According to LDA, wurtzite AlN with Hf on 6.25% of the cation sites and compensating vacancies on 2.08% of the cation sites ((0001) film at -3% biaxial strain, one quasi-random Al44Hf3N48 cell, uniform polarization reversal through the layered hexagonal structure) (remark: not checked against measurements) has a switching barrier of 559.1 meV per formula unit, an energy of the reversed state relative to the start, with the dopants left in place of 3.5 meV per formula unit and a spontaneous polarization (half the charge switched along c) of 144.8 μC/cm².
At the r2SCAN level, Pca2₁ Hf$_{0.5}$Zr$_{0.5}$O$_2$ with La on 6.25% and Ta on 6.25% of the cation sites ((001) film at -2% biaxial strain, one quasi-random Hf14Zr14La2Ta2O64 cell, uniform polarization reversal through the tetragonal structure) (remark: not checked against measurements) shows a switching barrier of 41.5 meV per formula unit, an energy of the reversed state relative to the start, with the dopants left in place of -8.3 meV per formula unit and a spontaneous polarization (half the charge switched along c) of 55.3 μC/cm².
According to LDA, (Mg, Ge)-codoped w-AlN with Mg on 12.5% and Ge on 12.5% of cation sites (stress-free, one quasi-random Al36Mg6Ge6N48 cell, lowest unconstrained path found for polarization reversal in 48 formula units) (remark: not checked against measurements) has a switching barrier of 82.0 meV per formula unit.
According to r2SCAN, Hf$_{0.5}$Zr$_{0.5}$O$_2$ in space group Pca2₁ (No. 29) ((101) film at 0% biaxial strain, one quasi-random Hf16Zr16O64 cell, lowest unconstrained path found for polarization reversal in 32 formula units) (remark: not checked against measurements) has a switching barrier of 61.7 meV per formula unit.
At the LDA level, (Mg, W)-codoped w-GaN with Mg on 37.5% and W on 12.5% of cation sites (stress-free, one quasi-random Ga24Mg18W6N48 cell, uniform polarization reversal through the layered hexagonal structure) (remark: not checked against measurements; an electronic state is unsure) shows a switching barrier of 102.6 meV per formula unit and an energy of the reversed state relative to the start, with the dopants left in place of 17.7 meV per formula unit.
According to r2SCAN, wurtzite Al0.75Sc0.25N with Si on 6.25% of the cation sites and compensating vacancies on 2.08% of the cation sites ((0001) film at -2% biaxial strain, one quasi-random Al32Sc12Si3N48 cell, uniform polarization reversal through the layered hexagonal structure) (remark: not checked against measurements) has a switching barrier of 425.0 meV per formula unit, an energy of the reversed state relative to the start, with the dopants left in place of -1.5 meV per formula unit and a spontaneous polarization (half the charge switched along c) of 127.5 μC/cm².
According to HSE06 on r2SCAN+rVV10 geometries, polar orthorhombic (Pca21) Hf0.5Zr0.5O2 with Ba on 3.12% of the cation sites and compensating vacancies on 1.56% of the O sites ((111) film at 0% biaxial strain, one quasi-random Zr16Hf15BaO63 cell, lowest unconstrained path found for polarization reversal in 32 formula units) (remark: not checked against measurements) has a switching barrier of 48.6 meV per formula unit.
According to r2SCAN, terbium-doped ZrO$_2$ in the polar Pca2_1 phase, Tb on 6.25% of cation sites with compensating V_O on 1.56% of O sites (stress-free, one quasi-random Zr30Tb2O63 cell, lowest unconstrained path found for polarization reversal in 32 formula units) (remark: not checked against measurements) has a switching barrier of 16.8 meV per formula unit.
According to PBEsol, polar orthorhombic (Pca21) ZrO2 with Si on 3.12% of the cation sites and Ti on 3.12% of the cation sites (stress-free, one quasi-random Zr30SiTiO64 cell, uniform polarization reversal with oxygen crossing the cation planes, through Pbcm) (remark: not checked against measurements; the polar phase is strongly distorted) has a switching barrier of 131.9 meV per formula unit, an energy of the reversed state relative to the start, with the dopants left in place of 1.8 meV per formula unit and a spontaneous polarization (half the charge switched along c) of 76.9 μC/cm².
At the HSE06 on r2SCAN+rVV10 geometries level, polar orthorhombic (Pca21) HfO2 with Al on 12.5% of the cation sites and compensating vacancies on 3.12% of the O sites ((001) film at -2% biaxial strain, one quasi-random Hf28Al4O62 cell, uniform polarization reversal with the polar and spacer layers swapping roles) (remark: not checked against measurements; a more distorted form of the stress-free polar phase is lower) shows a switching barrier of 13.9 meV per formula unit.
According to r2SCAN, polar orthorhombic (Pca21) HfO2 with Ti on 12.5% of the cation sites ((111) film at 0% biaxial strain, one quasi-random Hf28Ti4O64 cell, uniform polarization reversal with oxygen crossing the cation planes, through Pbcm) (remark: not checked against measurements) has a switching barrier of 150.6 meV per formula unit, an energy of the reversed state relative to the start, with the dopants left in place of 0.0 meV per formula unit and a spontaneous polarization (half the charge switched along c) of 72.7 μC/cm².
At the LDA level, Pca2₁ HfO$_2$ with La on 6.25% and P on 6.25% of the cation sites (stress-free, one quasi-random Hf28La2P2O64 cell, lowest unconstrained path found for polarization reversal in 32 formula units) (remark: not checked against measurements; the polar phase is strongly distorted) shows a switching barrier of 13.4 meV per formula unit.